{"compound": "indium zinc oxide (amorphous, 5 In per 1 Zn)", "system": "H atom (neighbours Zn at 1.79 Å (which has 4 O), In at 2.03 Å (4 O); nearest O at 2.67 and 2.70 Å) at an O vacancy with one H 2.6 Å away (charge 0; as H on metal; the missing O was bonded to 3 In; the metals nearest to the vacant site are In at 2.0 Å, In at 2.1 Å, In at 2.3 Å, Zn at 3.3 Å and Zn at 3.3 Å)", "method": "LAK on r2SCAN geometries", "remark": "not checked against measurements; a learned potential made the glass; it may ionize in a larger cell; this form is never the stable one in HSE06", "A_iso(¹H) [MHz]": 33.6, "¹H HFCC (smallest-magnitude principal component) [MHz]": 32.3, "middle eigenvalue of the ¹H hyperfine matrix (ordered by magnitude) [MHz]": 32.6, "principal hyperfine parameter Aii of ¹H (largest in magnitude) [MHz]": 35.9}